amorphous InGaZnO4 with a low mass density of 4.75 g cm⁻³, O atom (bonded to 2 In, 1 Ga and 1 Zn; 2.84 Å from the defect) at an O vacancy holding two H (charge 0; as two H on metals; the missing O was bonded to 1 In and 3 Zn; nearest metals Zn at 1.9 Å, In at 2.0 Å, Zn at 2.1 Å, Zn at 2.9 Å and Zn at 3.1 Å) by r2SCAN meta-GGA (remark: not checked against measurements; a learned potential made the glass; with the core hole its sign may differ) → initial-state O 1s core-level binding energy shift relative to the O average in the defect-free film 0.18 eV, change in the atom's initial-state O 1s binding energy on introducing the defect -0.16 eV